Compound & Symmetry & Theory & Remark & Energy of mixing from ZrTiS4 and HfTiS4 in the P21212 structure [meV/atom] \\
\hline
HfZrTi2S8 & No. 3 & HSEsol & doubtful: it includes the strain energy of another functional's geometry & 0.163 \\